Ti_Zr in ZrSi2(021) (Si-terminated, site depth 4.3 Å) (lattice parameters c < a < b) was studied in rev-vdW-DF2, where its h_Ti above the clean-surface top atomic plane equals -4.36 Å, its Δr(Ti) relative to the lattice site equals 0.05 Å, its d_min(Ti–Si) equals 2.65 Å, its atoms-in-molecules (AIM) charge of titanium equals 1.17 e and its greatest distance moved by a host atom equals 0.11 Å.